r2SCAN+rVV10 predicts that the Br₂/anatase TiO₂(101) adsorption system with a bare substrate (not dissociated, surface concentration 0.86E14 cm-2) has a surface deformation energy of 0.03 eV, an E(adsorbate in adsorbed geometry) − E(relaxed free adsorbate) of 0.00 eV, an adsorbate-surface interaction energy relative to the deformed fragments of -0.55 eV, a nonlocal dispersion component of E_ads of -0.23 eV, a ΔZPVE upon adsorption of 0.01 eV and a highest harmonic wavenumber of the adsorbate of 323 cm⁻¹.
r2SCAN+rVV10 predicts that AlCl3 adsorbed on bare tetragonal SrTiO3(001), SrO-ended (coverage 0.83 per nm², intact) (remark: the real surface's reconstruction is left out) has a surface deformation energy of 0.77 eV, an E(adsorbate in adsorbed geometry) − E(relaxed free adsorbate) of 0.99 eV, an adsorbate-surface interaction energy relative to the deformed fragments of -6.26 eV, a nonlocal dispersion component of E_ads of -0.32 eV, a ΔZPVE upon adsorption of 0.04 eV and a highest harmonic wavenumber of the adsorbate of 838 cm⁻¹.
r2SCAN+rVV10 predicts that AlMe2Cl adsorbed on Si(111), with one Cl on each top Si atom (coverage 0.87 per nm², intact) has a surface deformation energy of 0.00 eV, an E(adsorbate in adsorbed geometry) − E(relaxed free adsorbate) of 0.01 eV, an adsorbate-surface interaction energy relative to the deformed fragments of -0.39 eV and a nonlocal dispersion component of E_ads of -0.24 eV.
r2SCAN+rVV10 predicts that AlMe2(OiPr) adsorbed on hydroxylated hexagonal La2O3(0001), with 10.0 OH per nm² (not dissociated, surface concentration 0.83E14 cm-2) (remark: one of several forms of this termination; the surface is metastable, as it has a lower form) has a surface deformation energy of 0.68 eV, an E(adsorbate in adsorbed geometry) − E(relaxed free adsorbate) of 1.00 eV, an adsorbate-surface interaction energy relative to the deformed fragments of -4.63 eV and a nonlocal dispersion component of E_ads of -0.56 eV.
r2SCAN+rVV10 gives the WCl₆ adsorption complex on OH-covered amorphous SiO₂, with 4.1 OH groups/nm² (not dissociated, surface concentration 0.69E14 cm-2) (remark: one small patch, and a learned potential made the glass; the surface is metastable, as it has a lower form) a surface deformation energy of 0.13 eV, an E(adsorbate in adsorbed geometry) − E(relaxed free adsorbate) of 0.10 eV, an adsorbate-surface interaction energy relative to the deformed fragments of -1.02 eV and a nonlocal dispersion component of E_ads of -0.51 eV.
r2SCAN+rVV10 gives the RuO₄ adsorption complex on OH-covered amorphous InGaZnO₄, with 6.9 OH groups/nm² (not dissociated, surface concentration 0.86E14 cm-2) (remark: one small patch, and a learned potential made the glass; the surface is metastable, as it has a lower form) a surface deformation energy of 0.24 eV, an E(adsorbate in adsorbed geometry) − E(relaxed free adsorbate) of 0.28 eV, an adsorbate-surface interaction energy relative to the deformed fragments of -1.44 eV, a nonlocal dispersion component of E_ads of -0.37 eV, a ΔZPVE upon adsorption of 0.02 eV and a highest harmonic wavenumber of the adsorbate of 972 cm⁻¹.
r2SCAN+rVV10 gives HF adsorbed on Ru(0001)-(2×2)-O with 0.25 ML O in hcp hollows (not dissociated, surface concentration 0.99E14 cm-2) a surface deformation energy of 0.07 eV, an E(adsorbate in adsorbed geometry) − E(relaxed free adsorbate) of 0.03 eV, an adsorbate-surface interaction energy relative to the deformed fragments of -0.65 eV, a nonlocal dispersion component of E_ads of -0.12 eV, a ΔZPVE upon adsorption of 0.07 eV and a highest harmonic wavenumber of the adsorbate of 3455 cm⁻¹.
r2SCAN+rVV10 predicts that AlMe2Cl on the (110) face of bare InAs (not dissociated, surface concentration 0.64E14 cm-2) has a surface deformation energy of 0.28 eV, an E(adsorbate in adsorbed geometry) − E(relaxed free adsorbate) of 0.71 eV, an adsorbate-surface interaction energy relative to the deformed fragments of -2.63 eV and a nonlocal dispersion component of E_ads of -0.34 eV.
r2SCAN+rVV10 predicts that Ir(acac)3 adsorbed on bare Ir(111) (not dissociated, surface concentration 0.63E14 cm-2) has a surface deformation energy of 0.70 eV, an E(adsorbate in adsorbed geometry) − E(relaxed free adsorbate) of 6.86 eV, an adsorbate-surface interaction energy relative to the deformed fragments of -10.19 eV and a nonlocal dispersion component of E_ads of -1.87 eV.
r2SCAN+rVV10 predicts that atomic N adsorbed on Si0.5Ge0.5(100)-(2×1), with one Cl on each dimer atom (coverage 0.82 per nm²) (remark: one random arrangement of the alloy; a bond of the surface opens) has a surface deformation energy of 2.57 eV, an adsorbate-surface interaction energy relative to the deformed fragments of -7.19 eV, a nonlocal dispersion component of E_ads of -0.10 eV, a ΔZPVE upon adsorption of 0.10 eV and a highest harmonic wavenumber of the adsorbate of 811 cm⁻¹.
r2SCAN+rVV10 gives WF₆ on 4H-SiC(0001) terminated by one OH group per surface Si atom (not dissociated, surface concentration 1.02E14 cm-2) (remark: an idealized termination) a surface deformation energy of 0.00 eV, an E(adsorbate in adsorbed geometry) − E(relaxed free adsorbate) of 0.00 eV, an adsorbate-surface interaction energy relative to the deformed fragments of -0.31 eV and a nonlocal dispersion component of E_ads of -0.21 eV.
r2SCAN+rVV10 gives NH₃ adsorbate on a hydroxylated monoclinic HfO₂(001) surface with a bridging OH coverage of 7.6 per nm² (not dissociated, surface concentration 0.95E14 cm-2) a surface deformation energy of 0.36 eV, an E(adsorbate in adsorbed geometry) − E(relaxed free adsorbate) of 0.01 eV, an adsorbate-surface interaction energy relative to the deformed fragments of -1.56 eV, a nonlocal dispersion component of E_ads of -0.18 eV, a ΔZPVE upon adsorption of 0.13 eV and a highest harmonic wavenumber of the adsorbate of 3566 cm⁻¹.
r2SCAN+rVV10 predicts that InMe3 adsorbed on β-Si3N4(0001) with 6.0 OH and 6.0 NH per nm² (not dissociated, surface concentration 0.67E14 cm-2) (remark: the surface is metastable, as it has a lower form) has a surface deformation energy of 0.20 eV, an E(adsorbate in adsorbed geometry) − E(relaxed free adsorbate) of 0.05 eV, an adsorbate-surface interaction energy relative to the deformed fragments of -1.06 eV and a nonlocal dispersion component of E_ads of -0.33 eV.
r2SCAN+rVV10 predicts that SiCl4 adsorbed on bare Pd(111) (coverage 0.95 per nm², intact) (remark: at best metastable, as a reacted form is lower in r2SCAN+rVV10) has a surface deformation energy of 0.05 eV, an E(adsorbate in adsorbed geometry) − E(relaxed free adsorbate) of 2.50 eV, an adsorbate-surface interaction energy relative to the deformed fragments of -3.46 eV, a nonlocal dispersion component of E_ads of -0.64 eV, a ΔZPVE upon adsorption of -0.02 eV and a highest harmonic wavenumber of the adsorbate of 504 cm⁻¹.
r2SCAN+rVV10 gives adsorbed SiH₃(NiPr₂) on an unsupported MoS₂ monolayer (not dissociated, surface concentration 0.72E14 cm-2) a surface deformation energy of 0.00 eV, an E(adsorbate in adsorbed geometry) − E(relaxed free adsorbate) of 0.01 eV, an adsorbate-surface interaction energy relative to the deformed fragments of -0.54 eV and a nonlocal dispersion component of E_ads of -0.43 eV.
r2SCAN+rVV10 predicts that 3-hexyne adsorbed on TiN(111), with a full layer of NH in the places of the next N (coverage 0.68 per nm², intact) (remark: an idealized termination) has a surface deformation energy of 0.04 eV, an E(adsorbate in adsorbed geometry) − E(relaxed free adsorbate) of 0.00 eV, an adsorbate-surface interaction energy relative to the deformed fragments of -0.62 eV and a nonlocal dispersion component of E_ads of -0.41 eV.